First-principles data

r2SCAN+D3(BJ)-ATM gives the point defect Cl_S in vysotskite (PdS) (sublattice concentration 1/16) an energy of substitution of 0.4 eV.
DFT (LDA) gives the (100) surface of NbSi2Ta2 [P4/mbm] (6.7 Å slab) a vacuum work function of 4.4 eV.